Computed values

According to r2SCAN, HfMoSi [Pnma, No. 62] has a shear modulus of 113 GPa and a Young's modulus of 285 GPa.
At the RPBE level, the Zn16SiTe15(1 1 0) surface [I-43m, No. 217] (remark: relaxed again to a volume 8% larger than its try's) shows an adsorption energy of C by RPBE of 2.47 eV.
According to r²SCAN+U, K2Ni2Si2O7 [P63/mcm, No. 193] has a bulk modulus of 139 GPa.
According to r2SCAN, Sr2CO4 [Pnma, No. 62] has an electronic permittivity by r2SCAN of 3.25.
At the r2SCAN level, Pr2Ti3O8Cl2 [Pbcn, No. 60] shows a volume of 14.6 Å³ per atom.
According to HSE06, Na2Sr4(O2)5 [P21/c, No. 14] has a calculated least direct gap of 4.74 eV and a calculated band gap with spin-orbit coupling of 4.73 eV.
According to r2SCAN, PbSm2ZrO7 [P4122, No. 91] has an energy of formation of -3.04 eV per atom.
At the r2SCAN level, the (11-1) surface of NaLi6Pb8Cl24 [P-1] (remark: perhaps lowered by a distortion) shows a surface energy of 0.20 J/m².